tetragonal In5Ni2Zr (I4/mmm), (100) face, 8.6 Å film; r2SCAN meta-GGA; surface energy per unit area: 1.09 J/m^2
tetragonal PdCoLaSb2 (P4/nmm), (110) face, 4.5 Å film; vdW-DF2 (remark: doubtful: it includes the strain energy of another functional's geometry); surface energy per unit area: 0.52 J/m^2
tetragonal ZnPt5Rh4 (P4/mmm); HISS; calculated E_gap: 0.00 eV
tetragonal Ta3B2 (P4/mbm), Ta-site Ag (6-fold site), 1 in 24; HSE06 hybrid DFT; mean density of states in a window of roughly ±0.4 eV centred on EF: 0.238 states/eV per atom
tetragonal SnSc3O (P4/mbm), (100) face, 12.3 Å film; r2SCAN meta-GGA; work function Φ: 2.67 eV
Na4GaI5 (C2/m), (100) surface, 6.6 Å film; SCAN; ionization potential (IP): 5.25 eV
triclinic Ga4ZnMg3 (P-1), neutral Ga-on-Mg antisite (12-fold site), 32-atom cell, from the pure elements; PET-MAD-S 1.6 (machine-learned potential); energy of formation: 0.11 eV
monoclinic SnCuPd4 (C2/m), (010) face, 8.6 Å film; PET-MAD-S 1.6 (machine-learned potential); surface energy per unit area: 1.63 J/m^2
trigonal Cd2RuC6N6 (P-31m), N-site Se, 1 in 18; DD-RSH-CAM (remark: doubtful); calculated maximum bandgap in the neighbourhood of the Fermi energy: 2.984 eV
orthorhombic SnBa3O (Imma), neutral O monovacancy, 30-atom cell, from the pure elements; SevenNet-0 (machine-learned potential); energy of formation: 5.64 eV
tetragonal CuZr2Hf (P4/mmm), neutral Cu-on-Zr antisite, 32-atom cell; HSE06 hybrid DFT; mean density of states in a window of roughly ±0.4 eV centred on EF: 0.697 states/eV per atom
triclinic Ag2PdF5 (P-1), neutral Ag monovacancy, 32-atom cell; HSE06 hybrid DFT; calculated ε(lowest unoccupied) − ε(highest occupied): 0.000 eV